When an O atom (of a hydroxyl; neighbours Zn at 1.97 Å (which has 4 O), Ga at 2.21 Å (5 O), In at 2.25 Å (6 O); H at 0.968 Å; 0.97 Å from the defect) at interstitial H (charge +1; as a hydroxyl; nearest metals Zn at 2.5 Å, Ga at 2.7 Å, In at 2.8 Å, Zn at 2.9 Å and Zn at 3.0 Å) in low-density a-InGaZnO₄ model with ρ = 5.53 g·cm⁻³ is calculated with HSE06 ΔSCF on r²SCAN geometries (remark: a learned potential made the glass; without the cell's charged background, about 0.2 eV higher per unit of positive charge), the ΔBE(O 1s) relative to the O mean in the defect-free film is 2.06 eV.